{"formula": "Sn solute at the fcc Rh Σ5 (001) twist boundary", "case": "dopant on Rh site, 2.77 dopant atoms/nm²", "xc": "r²SCAN", "shortest Sn-Rh distance [Å]": 2.77, "Bader charge of the Sn solute [e]": 0.82, "expansion normal to the boundary, relative to the clean one [Å]": 0.09}